Calculated properties

InNi5La12 (No. 71) by DFT (r2SCAN) -> Vzz(In) 3.01 ×10²¹ V/m², electric field gradient asymmetry η at the indium nucleus 0.18, In quadrupolar coupling magnitude 56.2 MHz, highest nuclear quadrupole resonance frequency of indium 9.34 MHz